formula  symmetry  case  functional  work function [eV]
PtSbAs  P213  (001) surface, 9.3 Å film  DFT-PBEsol  4.94